{"formula": "reaction RuCp2* + O* → Ru(cyclo[CCHCHCHCH])(Cp)* + OH* on Ru(10-15)", "xc": "optB88-vdW//rev-vdW-DF2", "remark": "the same calculation in rev-vdW-DF2 missed its lab check; a lower minimum lies just before the saddle", "energy barrier measured from the isolated adsorbed reactants [eV]": 1.20}